Computed values

## amorphous InGaZnO4 of low density (5.24 g/cm³), O vacancy (charge +1; the missing O was bonded to 2 In and 2 Zn; nearest metals In at 2.2 Å, Zn at 2.4 Å, In at 2.5 Å, Zn at 2.6 Å and Ga at 3.7 Å)
hybrid DFT (HSE06) results
remark: not checked against measurements; a learned potential made the glass
energy measured from the midpoint of the two neighbouring charge states' energies (never thermodynamically stable if positive): 0.62 eV